r2SCAN+D4 predicts that Cr3Si-type triniobium aluminide has a speed of sound for longitudinal waves of 5.41 km/s, a shear sound velocity of 2.14 km/s and a Debye temperature θD of 268 K. Experimentally, Nb3Al (Pm-3n) has a longitudinal speed of sound of 5.76 km/s (polycrystal, 300 K) and a Debye temperature of 290 K. HSE06 hybrid DFT gives calcite-type gallium borate (space group R-3c) a calculated smallest valence-to-conduction band separation at the same k-point of 6.20 eV.